First-principles data

At the r2SCAN+rVV10 level, a C atom (in C4H12N2Sb; bonded to 3 H and N; 1.2 Å above the adsorbate-free surface's top heavy atom) of the adsorbed product of the step O-H* + Sb(NMe2)3 → O-Sb(NMe2)2* + HNMe2 on hydroxylated monoclinic HfO2(-111), with 2.3 terminal OH and 2.3 bridging OH per nm² (coverage 0.76 per nm²) (remark: the product may have lower forms) shows a minimum C–H bond length of 1.09 angstrom, a maximum bond distance r_max(C–H) of 1.10 angstrom and a bonded C–N distance of 1.49 angstrom.
According to LC-ωPBE-D3(BJ)/SMD//B3LYP-D4, the aqueous reaction Br2 + Si(OH)2(SiH3)2 → SiBr(OH)2(SiH3) + SiH3Br (undissociated molecules at 1 mol/L in pure water, no explicit solvent) (remark: checked against only a few measurements) has a ΔG of reaction (25 °C) of -305.2 kJ/mol.
At the DD-PBE0 on HSE06 geometries level, Be_{Si} in α-quartz silica (charge -1, spin 1/2, about C1 symmetry, nucleus: Si with 4 O at 1.61 Å, 4.25 Å from the atom with the most spin) shows a spin-up minus spin-down electron count in the atom's Voronoi cell of 0.001 electrons.
At the rev-vdW-DF2 level, the reaction cyclo[C(CH3)N(CH3)SiH2N(CH3)]* → SiH2N(C(CH3)(NCH3))(CH3)* on Ni/Si-terminated NiSi(010) (axes b < a < c) shows a d_TS(Si-N), breaking bond of 2.67 angstrom, a ν‡ (magnitude of the imaginary frequency, fixed slab) of 40 1/cm, a net adsorbate charge at the transition state from Bader analysis of -1.01 e and a zero-point energy correction to the forward activation energy of -0.04 eV.
According to HSE06+D3(BJ), a vacant O site near the amorphous HfO2/monolayer WS2 interface (a-HfO2, distance to interface 2: 3.0 Å, site coordination: 4 Hf, E_F = E_VBM(ML WS2), reference: O2 molecule) (remark: one site in one model; not checked against measurements) has an E_f (q = +1) of 4.14 eV and an E_f (q = 0) of 6.51 eV.
At the HSE06 level, an interfacial O-vacancy–NH complex at the amorphous Al2O3/β-Ga2O3(-201) interface (1.1 Å from interface 1 on the β-Ga2O3 side) (remark: one site in one model; the passivant doesn't stay bonded at the defect) shows a net spin magnetic moment in charge state +2 of 0.00 μB.
According to transition-state theory on HSE06-D3(BJ)//r2SCAN+rVV10, the reaction Ge-H* + InMe3 → Ge-InMe2* + CH4 (ligand exchange on a hydrogen-ended surface) on Ge(111):H with one H bonded to each outermost Ge (1.25 nm² simulation cell) (remark: not checked against measurements) has a log10 of the rate coefficient in s⁻¹ for crossing the barrier out of the adsorbed state at 300 °C of 3.7 and a log10 of the rate coefficient in s⁻¹ for crossing the barrier out of the adsorbed state at 400 °C of 5.0.
At the rev-vdW-DF2 level, the reaction N2H4* → 2 NH2* on Ru(10-15) precovered with 1.8 (EtCp) per nm² (1.69 nm² cell) (remark: not checked against measurements) shows an energy of reaction with all species adsorbed separately of -2.69 eV.